Simulation summary

Q: What does r²SCAN+rVV10 with HSE06 band edges give for I-42d ZnGeAs2(100) on Pm-3m BaSnO3(100), fit 2?
A: The valence band offset ΔEv (positive if lower in BaSnO3) is 1.69 eV and the conduction band offset ΔEc (positive if lower in BaSnO3) is 0.123 eV.

Task: estimate the r²SCAN+rVV10 with HSE06 band edges result for a Ba2ZrO4(001) [I4/mmm]/ScPdSb(100) [F-43m] stack.
Answer: valence band offset ΔEv (positive if lower in ScPdSb) -2.45 eV and conduction band offset ΔEc (positive if lower in ScPdSb) 1.76 eV